Computed values

When the BaSr4Ca8 (001) surface (C2/m, #12) (slab thickness = 16.4 Å) is calculated with HSE06, the calculated band gap is 0.00 eV. We ran DD-r2SCANH on Sr4Li4Cu3AgO8 (Pm, #6) and found that its calculated band gap is 3.87 eV.